Computed values

GaAs₅ (Cc); r2SCAN+D3(BJ); formation energy 0.03 eV per atom
HfZrRuCo (F4̄3m); r2SCAN; elastic constant C12 113.8 GPa; elastic constant C44 73.51 GPa; largest spin moment on one atom 1.452 μB; Poisson's ratio (Hill average) 0.302; longitudinal speed of sound in a polycrystal 5.041 km/s; transverse speed of sound in a polycrystal 2.684 km/s
BaSrPCl (R3m); r2SCANh; computed smallest direct gap 2.168 eV
Mg₂PN₃ (Cmce); r2SCAN; lattice constant a 5.064 Å; lattice constant b 9.545 Å; lattice constant c 10.00 Å; density 3.342 g/cm³; mean distance to the nearest neighbour 1.773 Å
calcite-type FeBO₃; TPSS; hole mass (harmonic mean over directions) 0.929 m_e; largest spin moment on one atom 3.926 μB [experiment: ordered moment = 4.7 μB (for Fe, 77 K)]
TiCo3Pt5 (Imm2); EAM (force field); shear modulus (Hill average) 71.34 GPa; Young's modulus (Hill average) 195.5 GPa; Poisson's ratio (Hill average) 0.370; longitudinal speed of sound in a polycrystal 4.641 km/s; transverse speed of sound in a polycrystal 2.106 km/s; elastic Debye temperature 294.9 K
AuInGeSe2S2 (C2), +1.6% uniaxial strain along [100]; mTASK; mean electron effective mass 0.23 electron masses
Sc2Ti2O7 (Fd-3m); HSE06; computed band gap 3.96 eV
Mg2SO4 (P2/c); rev-vdW-DF2; formation energy -1.67 eV per atom
Ge₄H₁₁NO₂Te (Pmn2₁); HSE06+D3(BJ) (remark: doubtful: it includes the strain energy of another functional's geometry); formation energy 0.03 eV per atom
InGaAl₃Sb₅ (R3m), R3m-ordered, unlike-pair fraction 7%; PBEsol; volume 30.2 Å³ per atom
In₂Ga₂P₃Sb (Cm); PBEsol; volume 24.8 Å³ per atom